Compound & Space group & Case & Theory & Density of states N(E) averaged over approximately E_F ± 0.2 eV [states/eV per atom] \\
\hline
IrGaAl4(010) slab & I41/amd & film 6.3 angstroms in thickness & r2SCAN+rVV10+SOC & 0.452 \\